Simulation summary

We ran rev-vdW-DF2 on *SiH3F → *SiH2F + *H on NbSi2(10-12) (Si-terminated) (remark: this method missed its lab check) and found that its activation barrier relative to the adsorbed reactant is 0.05 eV and its TS energy vs. gas-phase reactant is -0.95 eV.